Calculated properties

When CsBiCdCl6 (P312) is calculated with r2SCAN shifted to the HSE06 gap with spin–orbit coupling, the photon energy hν at the 1 per micron onset of direct absorption is 3.90 eV, the calculated E_onset − Eg is 0.04 eV, the photon energy hν at the 10 per micron onset of direct absorption is 3.91 eV, the α at 589 nm (direct transitions only) is 0.00 per μm and the ideal PCE at 0.5 μm absorber thickness (direct transitions only) is 0.1 %.
We ran r2SCAN+rVV10 shifted to the HSE06 gap on Ca₅MnSe₆ (C2/m, monoclinic) and found that its photon energy hν at the 1 per micron onset of direct absorption is 3.70 eV, its calculated E_onset − Eg is 0.73 eV, its photon energy hν at the 10 per micron onset of direct absorption is 4.23 eV, its α at 589 nm (direct transitions only) is 0.00 per μm and its ideal PCE at 0.5 μm absorber thickness (direct transitions only) is 1.0 %.
We ran r2SCAN shifted to the HSE06 gap on BaHI₃O₉ (P2₁/c, monoclinic) and found that its photon energy hν at the 1 per micron onset of direct absorption is 4.83 eV, its calculated E_onset − Eg is 0.10 eV, its photon energy hν at the 10 per micron onset of direct absorption is 4.96 eV, its α at 589 nm (direct transitions only) is 0.00 per μm and its ideal PCE at 0.5 μm absorber thickness (direct transitions only) is 0.0 %.
We ran r2SCAN+rVV10 shifted to the HSE06 gap on Cs2NpO2Cl4 (I4/mmm) and found that its photon energy hν at the 1 per micron onset of direct absorption is 4.76 eV, its calculated E_onset − Eg is 1.21 eV, its photon energy hν at the 10 per micron onset of direct absorption is 4.81 eV, its α at 589 nm (direct transitions only) is 0.00 per μm and its ideal PCE at 0.5 μm absorber thickness (direct transitions only) is 0.0 %.
When HgNi₂Br₆ (P3̄1m, trigonal) is calculated with r2SCAN+U+rVV10 shifted to the HSE06 gap, the photon energy hν at the 1 per micron onset of direct absorption is 3.41 eV, the calculated E_onset − Eg is 0.05 eV, the photon energy hν at the 10 per micron onset of direct absorption is 3.95 eV, the α at 589 nm (direct transitions only) is 0.00 per μm and the ideal PCE at 0.5 μm absorber thickness (direct transitions only) is 1.6 %.
We ran r2SCAN shifted to the HSE06 gap on Rb2CuV2O4(PO4)2 (P21/c) and found that its photon energy hν at the 1 per micron onset of direct absorption is 4.36 eV, its calculated E_onset − Eg is 0.21 eV, its photon energy hν at the 10 per micron onset of direct absorption is 5.00 eV, its α at 589 nm (direct transitions only) is 0.00 per μm and its ideal PCE at 0.5 μm absorber thickness (direct transitions only) is 0.0 %.
We ran r2SCAN shifted to the HSE06 gap on CsBiMo₂O₈ (P3̄, trigonal) and found that its photon energy hν at the 1 per micron onset of direct absorption is 4.79 eV, its calculated E_onset − Eg is 0.07 eV, its photon energy hν at the 10 per micron onset of direct absorption is 4.79 eV, its α at 589 nm (direct transitions only) is 0.00 per μm and its ideal PCE at 0.5 μm absorber thickness (direct transitions only) is 0.0 %.
When Sr(OH)Cl·2H₂O (P4/nmm, tetragonal) is calculated with r2SCAN+rVV10 shifted to the HSE06 gap, the photon energy hν at the 1 per micron onset of direct absorption is 6.87 eV, the calculated E_onset − Eg is 0.03 eV, the photon energy hν at the 10 per micron onset of direct absorption is 8.35 eV, the α at 589 nm (direct transitions only) is 0.00 per μm and the ideal PCE at 0.5 μm absorber thickness (direct transitions only) is 0.0 %.
We ran r2SCAN shifted to the HSE06 gap on Na2ZnRhF7 (Imma) and found that its photon energy hν at the 1 per micron onset of direct absorption is 4.76 eV, its calculated E_onset − Eg is 0.36 eV, its photon energy hν at the 10 per micron onset of direct absorption is 5.97 eV, its α at 589 nm (direct transitions only) is 0.00 per μm and its ideal PCE at 0.5 μm absorber thickness (direct transitions only) is 0.0 %.
When C₈H₈Br₂N₂O₃ (Cc, monoclinic) is calculated with r2SCAN+rVV10 shifted to the HSE06 gap, the photon energy hν at the 1 per micron onset of direct absorption is 3.91 eV, the calculated E_onset − Eg is 0.04 eV, the photon energy hν at the 10 per micron onset of direct absorption is 5.81 eV, the α at 589 nm (direct transitions only) is 0.00 per μm and the ideal PCE at 0.5 μm absorber thickness (direct transitions only) is 0.1 %.
We ran r2SCAN+rVV10 shifted to the HSE06 gap on C₂₁H₂₁NO (P1, triclinic) and found that its photon energy hν at the 1 per micron onset of direct absorption is 3.64 eV, its calculated E_onset − Eg is 0.11 eV, its photon energy hν at the 10 per micron onset of direct absorption is 3.65 eV, its α at 589 nm (direct transitions only) is 0.00 per μm and its ideal PCE at 0.5 μm absorber thickness (direct transitions only) is 0.7 %.
We ran r2SCAN+rVV10 shifted to the HSE06 gap on C28H18Cl6 (P-1) and found that its photon energy hν at the 1 per micron onset of direct absorption is 4.58 eV, its calculated E_onset − Eg is 0.02 eV, its photon energy hν at the 10 per micron onset of direct absorption is 4.81 eV, its α at 589 nm (direct transitions only) is 0.00 per μm and its ideal PCE at 0.5 μm absorber thickness (direct transitions only) is 0.0 %.
When Bi₆O₅F₈ (P1, triclinic) is calculated with r2SCAN shifted to the HSE06 gap with spin–orbit coupling, the photon energy hν at the 1 per micron onset of direct absorption is 3.94 eV, the calculated E_onset − Eg is 0.31 eV, the photon energy hν at the 10 per micron onset of direct absorption is 4.55 eV, the α at 589 nm (direct transitions only) is 0.00 per μm and the ideal PCE at 0.5 μm absorber thickness (direct transitions only) is 0.1 %.
We ran r2SCAN+rVV10 shifted to the HSE06 gap on Ba₂IBrF₂ (P4mm, tetragonal) and found that its photon energy hν at the 1 per micron onset of direct absorption is 5.69 eV, its calculated E_onset − Eg is 0.26 eV, its photon energy hν at the 10 per micron onset of direct absorption is 6.58 eV, its α at 589 nm (direct transitions only) is 0.00 per μm and its ideal PCE at 0.5 μm absorber thickness (direct transitions only) is 0.0 %.
We ran r2SCAN shifted to the HSE06 gap on Ho₂Cu₂O₅ (Pna2₁, orthorhombic) (remark: 4f levels left out) and found that its photon energy hν at the 1 per micron onset of direct absorption is 3.66 eV, its calculated E_onset − Eg is 0.04 eV, its photon energy hν at the 10 per micron onset of direct absorption is 4.40 eV, its α at 589 nm (direct transitions only) is 0.00 per μm and its ideal PCE at 0.5 μm absorber thickness (direct transitions only) is 0.6 %.
When K₃HCl₂ (Immm, orthorhombic) is calculated with r2SCAN+rVV10 shifted to the HSE06 gap, the photon energy hν at the 1 per micron onset of direct absorption is 5.49 eV, the calculated E_onset − Eg is 0.28 eV, the photon energy hν at the 10 per micron onset of direct absorption is 5.55 eV, the α at 589 nm (direct transitions only) is 0.00 per μm and the ideal PCE at 0.5 μm absorber thickness (direct transitions only) is 0.0 %.
When Zn₂GaAsO₆ (C2/c, monoclinic) is calculated with r2SCAN shifted to the HSE06 gap, the photon energy hν at the 1 per micron onset of direct absorption is 4.01 eV, the calculated E_onset − Eg is 0.09 eV, the photon energy hν at the 10 per micron onset of direct absorption is 4.89 eV, the α at 589 nm (direct transitions only) is 0.00 per μm and the ideal PCE at 0.5 μm absorber thickness (direct transitions only) is 0.0 %.
We ran r2SCAN+rVV10 shifted to the HSE06 gap on Nd₂(XeF₂)₅(AsF₆)₆ (C2/m, monoclinic) (remark: 4f levels left out) and found that its photon energy hν at the 1 per micron onset of direct absorption is 5.42 eV, its calculated E_onset − Eg is 0.59 eV, its photon energy hν at the 10 per micron onset of direct absorption is 7.01 eV, its α at 589 nm (direct transitions only) is 0.00 per μm and its ideal PCE at 0.5 μm absorber thickness (direct transitions only) is 0.0 %.
When Mg₂PaN₃ (Immm, orthorhombic) is calculated with r2SCAN shifted to the HSE06 gap, the photon energy hν at the 1 per micron onset of direct absorption is 3.31 eV, the calculated E_onset − Eg is 0.21 eV, the photon energy hν at the 10 per micron onset of direct absorption is 3.92 eV, the α at 589 nm (direct transitions only) is 0.00 per μm and the ideal PCE at 0.5 μm absorber thickness (direct transitions only) is 2.2 %.
When Rb₃K(CO₃)₂ (P3̄m1, trigonal) is calculated with r2SCAN shifted to the HSE06 gap, the photon energy hν at the 1 per micron onset of direct absorption is 6.70 eV, the calculated E_onset − Eg is 1.57 eV, the photon energy hν at the 10 per micron onset of direct absorption is 8.26 eV, the α at 589 nm (direct transitions only) is 0.00 per μm and the ideal PCE at 0.5 μm absorber thickness (direct transitions only) is 0.0 %.
We ran r2SCAN+U+rVV10 shifted to the HSE06 gap on Cs₂CoBr₄ (P2₁/m, monoclinic) and found that its photon energy hν at the 1 per micron onset of direct absorption is 4.30 eV, its calculated E_onset − Eg is 0.06 eV, its photon energy hν at the 10 per micron onset of direct absorption is 4.44 eV, its α at 589 nm (direct transitions only) is 0.00 per μm and its ideal PCE at 0.5 μm absorber thickness (direct transitions only) is 0.0 %.
When BaMgZn2F8 (P-1) is calculated with r2SCAN shifted to the HSE06 gap, the photon energy hν at the 1 per micron onset of direct absorption is 7.59 eV, the calculated E_onset − Eg is 0.78 eV, the photon energy hν at the 10 per micron onset of direct absorption is 8.44 eV, the α at 589 nm (direct transitions only) is 0.00 per μm and the ideal PCE at 0.5 μm absorber thickness (direct transitions only) is 0.0 %.
When CsAgCaCl₄ (P2₁/m, monoclinic) is calculated with r2SCAN+rVV10 shifted to the HSE06 gap, the photon energy hν at the 1 per micron onset of direct absorption is 5.18 eV, the calculated E_onset − Eg is 0.22 eV, the photon energy hν at the 10 per micron onset of direct absorption is 6.21 eV, the α at 589 nm (direct transitions only) is 0.00 per μm and the ideal PCE at 0.5 μm absorber thickness (direct transitions only) is 0.0 %.
We ran r2SCAN shifted to the HSE06 gap on Bi2ScO4Cl (P4/mmm) and found that its photon energy hν at the 1 per micron onset of direct absorption is 3.02 eV, its calculated E_onset − Eg is 0.36 eV, its photon energy hν at the 10 per micron onset of direct absorption is 4.63 eV, its α at 589 nm (direct transitions only) is 0.00 per μm and its ideal PCE at 0.5 μm absorber thickness (direct transitions only) is 3.7 %.
When Rb2TbDyS4 (P2/m) is calculated with r2SCAN+rVV10 shifted to the HSE06 gap (remark: 4f levels left out), the photon energy hν at the 1 per micron onset of direct absorption is 3.81 eV, the calculated E_onset − Eg is 0.62 eV, the photon energy hν at the 10 per micron onset of direct absorption is 3.88 eV, the α at 589 nm (direct transitions only) is 0.00 per μm and the ideal PCE at 0.5 μm absorber thickness (direct transitions only) is 0.2 %.
When C4H14Br4N2Sn (P21/c) is calculated with r2SCAN+rVV10 shifted to the HSE06 gap, the photon energy hν at the 1 per micron onset of direct absorption is 3.97 eV, the calculated E_onset − Eg is 0.21 eV, the photon energy hν at the 10 per micron onset of direct absorption is 4.35 eV, the α at 589 nm (direct transitions only) is 0.00 per μm and the ideal PCE at 0.5 μm absorber thickness (direct transitions only) is 0.1 %.
We ran r2SCAN shifted to the HSE06 gap with spin–orbit coupling on K₂Po(OH)₆ (R3̄, rhombohedral) and found that its photon energy hν at the 1 per micron onset of direct absorption is 3.70 eV, its calculated E_onset − Eg is 0.26 eV, its photon energy hν at the 10 per micron onset of direct absorption is 3.84 eV, its α at 589 nm (direct transitions only) is 0.00 per μm and its ideal PCE at 0.5 μm absorber thickness (direct transitions only) is 0.5 %.
We ran r2SCAN shifted to the HSE06 gap on CsErP₄O₁₂ (P2₁/c, monoclinic) (remark: 4f levels left out) and found that its photon energy hν at the 1 per micron onset of direct absorption is 8.34 eV, its calculated E_onset − Eg is 0.67 eV, its photon energy hν at the 10 per micron onset of direct absorption is 8.65 eV, its α at 589 nm (direct transitions only) is 0.00 per μm and its ideal PCE at 0.5 μm absorber thickness (direct transitions only) is 0.0 %.
We ran r2SCAN+rVV10 shifted to the HSE06 gap on K3Tb2TmSe6 (C2/m) (remark: 4f levels left out) and found that its photon energy hν at the 1 per micron onset of direct absorption is 3.53 eV, its calculated E_onset − Eg is 0.83 eV, its photon energy hν at the 10 per micron onset of direct absorption is 3.64 eV, its α at 589 nm (direct transitions only) is 0.00 per μm and its ideal PCE at 0.5 μm absorber thickness (direct transitions only) is 0.9 %.
When Zn₂V₃O₈ (R3̄m, rhombohedral) is calculated with r2SCAN+U shifted to the HSE06 gap, the photon energy hν at the 1 per micron onset of direct absorption is 2.75 eV, the calculated E_onset − Eg is 0.10 eV, the photon energy hν at the 10 per micron onset of direct absorption is 2.76 eV, the α at 589 nm (direct transitions only) is 0.00 per μm and the ideal PCE at 0.5 μm absorber thickness (direct transitions only) is 7.5 %.
We ran r2SCAN+U+rVV10 shifted to the HSE06 gap on KCoI₃ (P6₃/mmc, hexagonal) and found that its photon energy hν at the 1 per micron onset of direct absorption is 2.97 eV, its calculated E_onset − Eg is 0.20 eV, its photon energy hν at the 10 per micron onset of direct absorption is 3.23 eV, its α at 589 nm (direct transitions only) is 0.00 per μm and its ideal PCE at 0.5 μm absorber thickness (direct transitions only) is 4.7 %.
We ran r2SCAN+U shifted to the HSE06 gap on Tl₂ZnNiF₆ (P4/mmm, tetragonal) and found that its photon energy hν at the 1 per micron onset of direct absorption is 4.72 eV, its calculated E_onset − Eg is 0.22 eV, its photon energy hν at the 10 per micron onset of direct absorption is 5.80 eV, its α at 589 nm (direct transitions only) is 0.00 per μm and its ideal PCE at 0.5 μm absorber thickness (direct transitions only) is 0.0 %.